{"formula": "Ba5Bi2O2", "sg": "P4/mmm", "xc": "MS1", "volume [Å³/atom]": 34.6}